Simulation summary

zinc-blende Si0.5Ge0.5, germanium interstitial (Ge_i), an ordered alloy, net spin 0 μB at charge +2 and 1 μB at charge +1 by HISS (remark: one charge is never the lowest (negative U); from an extrapolated curve; such barriers missed their lab check, and real ones can be far lower) -> classical barrier for electron capture at charge state +2 (configuration-coordinate diagram) 0.23 eV
layered hexagonal (held flat) Al0.75Sc0.25N with La on 16.7% of the cation sites, stress-free, one quasi-random Al28Sc12La8N48 cell by PBEsol (remark: not checked against measurements) -> a-axis length 3.569 Å, lattice constant c 4.484 Å
gas-phase reaction P(CF3)Cl2 → PCl2 + CF3 by ωB97M(2)//PBE0-D3(BJ) -> reaction enthalpy for bond cleavage at 298 K 272.1 kJ mol⁻¹
pair of neutral O and Ar atoms in vacuum, lowest electronic state found, classical scattering by the repulsive part of the potential, by centre-of-mass energy by scalar-relativistic PBE0 (remark: not checked against measurements) -> σm at 100 eV 2.04 Å², σm at 300 eV 1.21 Å², σm at 1000 eV 0.528 Å², σm at 3000 eV 0.209 Å²
bare Cu(111), inhibitor layer of butylamine (bound by BuNH2 → C4H10N* + ½ H2), 1.48 nm² cell by optB88-vdW//r2SCAN+rVV10 (remark: r2SCAN+rVV10 missed its lab check on layers' densities and losses) -> differential reaction energy per molecule between coverages of 4 and 4.7 nm⁻² -0.15 eV, differential reaction energy per molecule between coverages of 4.7 and 5.4 nm⁻² -0.10 eV
gaseous C6HF5⁻, doublet, anion of: pentafluorobenzene by ωB97X-D3(BJ) -> zero-point vibrational energy (ZPVE) 1.533 eV
amorphous HfO2 with 6.7 OH per nm², full inhibitor layer of butylphosphonic acid (bound by BuPO3H2 + OH* → PC4H10O3* + H2O), 1.19 nm² cell, 3.3 molecules per nm² by optB88-vdW//r2SCAN+rVV10 (remark: r2SCAN+rVV10 missed its lab check on layers' densities and losses; one patch of a glass that a learned potential made; sensitive to the site; some protons have moved) -> average reaction energy per molecule -1.83 eV, reaction energy for returning the most weakly bound molecule to the layer -1.56 eV
CH2CCC on the mixed nickel/silicon-terminated NiSi (111) surface by optB88-vdW//rev-vdW-DF2 (remark: the same calculation in rev-vdW-DF2 missed its lab check) -> E_form using CH4 gas and H2 gas as references 4.98 eV
polar orthorhombic (Pca21) HfO2 with Ba on 3.12% of the cation sites and compensating vacancies on 1.56% of the O sites, (001) film at -2% biaxial strain, one quasi-random Hf31BaO63 cell, single domain, axis 1 the long one and 3 along the polarization as counted from fluorite by r2SCAN+rVV10 (remark: not checked against measurements) -> stiffness coefficient C11 455 GPa, stiffness coefficient C22 385 GPa, stiffness coefficient C33 408 GPa, stiffness coefficient C23 142 GPa, stiffness coefficient C13 138 GPa, stiffness coefficient C12 191 GPa
Si32C16O48H32 supercell representing OSG (SiCOH) with one CH2 bridge per three oxygen bridges, one Kr atom, at one cell's bottleneck, in a ring of 8 Si, 3 C and 5 O atoms, centred 1.83 Å from the nearest atom of the undisturbed glass, closest contact Kr to H 2.37 Å, at the transition state by r2SCAN+rVV10 (remark: the glass is a bond-switching model) -> Bader atomic charge Q(Kr) 0.02 e, largest shift in position of a host atom 0.94 Å, strain energy stored in the glass 0.48 eV
clean (10-10)-oriented GaN surface, reacted acetylacetone (enol) (split into C5H7O2 (on Ga) and H (on N)), coverage 1.01 per nm² by r2SCAN on r2SCAN+rVV10 geometries (remark: other products may be lower) -> vacuum level (VL) shift due to the adsorbate, referenced to the adsorbate-free surface -0.75 eV
(110)-oriented silicon terminated with one hydrogen per topmost surface atom, reaction Si-H* + Si2H6 → Si-SiH2(SiH3)* + H2, 1.25 nm² cell, gas at 10 Pa by transition-state theory on rev-vdW-DF2//r2SCAN+rVV10 (remark: this method missed its lab check on sticking probabilities; with estimated vibrations) -> common logarithm of the forward reaction rate coefficient (per second, from the adsorbed state) at 250 °C -11.2
Al(CH3)3* + TaI5* → Al(CH3)3I* + TaI4* step on the (110) surface of Al3Ta with Al termination by harmonic transition-state theory on rev-vdW-DF2 (remark: this method missed its lab check on barriers; only an estimate, as no saddle converged; further bonds break past the saddle) -> lg(kf/s⁻¹) at 200 °C, site-normalised, unit coverages 7.9, lg(kf/s⁻¹) at 300 °C, site-normalised, unit coverages 8.6, lg(kf/s⁻¹) at 400 °C, site-normalised, unit coverages 9.1, log10(k_rev/s⁻¹) at 300 °C, per site at unit coverages -0.3
H at an interstitial site near the interface between the MoS2 monolayer and its amorphous HfO2 overlayer, 5.9 Å into the amorphous HfO2 from interface 2, bonded to 1 O at charge +1, bonded to 2 Hf at charge -1, Fermi level at the VBM of monolayer MoS2, against H2 molecules by HISS (remark: one site in one model; not converged with the cell's size; not checked against measurements) -> defect formation energy in charge state +1 -2.81 eV
thallium interstitial in amorphous SiO2, mean over cells' lowest sites by HSE06 on r2SCAN geometries (remark: not checked against measurements; a learned potential made the glass; a charge between them is left out, as it didn't stay on the guest; inside a band) -> ε(+1/+3) − Ev -0.62 eV
hexagonal CdS, substitutional tungsten impurity at the cadmium site (W_Cd) by DD-RSH-CAM -> nearest-neighbour distance dNN of W (neighbour: S), charge +4 2.20 Å, W displacement from the ideal lattice site, charge state +4 0.02 Å, nearest-neighbour distance dNN of W (neighbour: S), charge +3 2.24 Å, W displacement from the ideal lattice site, charge state +3 0.02 Å, nearest-neighbour distance dNN of W (neighbour: S), charge +2 2.32 Å, W displacement from the ideal lattice site, charge state +2 0.02 Å
a rearranged form of bare β-Ga2O3(010), after adsorbing 15.3 HCl per nm², 1.37 nm² cell by HSE06//r2SCAN+rVV10 (remark: a rebuilt layer, which a real surface needn't reach) -> energy of the highest occupied electronic state in the slab's upper half, with the vacuum level at zero -8.47 eV, lowest empty level of the top half of the slab, measured from vacuum -3.48 eV
β-Si3N4 (P6_3/m), substitutional phosphorus impurity at the nitrogen site (P_N), 6h N site, charge +1, 1 unpaired electron by PBEsol (remark: its small supercell probably lowers the symmetry) -> separation between the phosphorus atom and each of its 2 nearest silicon atoms 2.10 Å, 3rd shortest P–Si interatomic distance 2.18 Å
octafluorocyclobutane adsorbed on α-cristobalite SiO2(101) with 4.9 single silanols per nm², coverage 0.61 per nm², intact by r2SCAN+rVV10 -> nearest nonbonded approach of adsorbate F to surface Si 3.27 Å
wurtzite Al0.67Sc0.33N with La on 16.7% of the cation sites, (0001) film at +3% biaxial strain, one quasi-random Al24Sc16La8N48 cell by r2SCAN+rVV10 -> mass density 4.085 g/cm^3, effective polar phonon frequency perpendicular to c 452 cm⁻¹, effective IR-active phonon frequency for E ∥ c 382 cm⁻¹
gas-phase ion-pair dissociation e⁻ + VH4 → VH3⁺ (rearranged) + H⁻ + e⁻ by B2GP-PLYP-D3(BJ)//ωB97X-D3(BJ) (remark: not checked against measurements) -> Eth (thermochemical, 0 K) 7.82 eV
gas-phase dissociative electron attachment e⁻ + Mo(NtBu)2H → Mo(NtBu)2 + H⁻ by B2GP-PLYP-D3(BJ)//ωB97X-D3(BJ) (remark: not checked against measurements; a ground state's spin is unsure) -> Eth (thermochemical, 0 K) 2.68 eV
monoclinic (P21/c) Hf0.5Zr0.5O2 with Yb on 12.5% of the cation sites and compensating vacancies on 3.12% of the O sites, stress-free, one quasi-random Hf14Zr14Yb4O62 cell by LDA (remark: not checked against measurements) -> mean electronic dielectric constant 4.95
La_Hf in a-HfO2 between ruthenium electrodes with (0001) surfaces, 2.6 Å from the electrode's outer plane at interface 1, at a site bonded to 5 O + 3 Ru, 10.5×10¹³ per cm² by HSE06 (remark: one site in one model; run without spin) -> electron transfer to the electrode from the defect (QTAIM/Bader), number of electrons -0.37, Bader charge of the La atom 2.06 e